{"compound": "Sc2Te3", "space_group": "P-1", "system": "neutral Te vacancy (site 1 of 6), 40-atom cell", "method": "DFT-LDA", "largest spin moment on one atom [μB]": 0.000}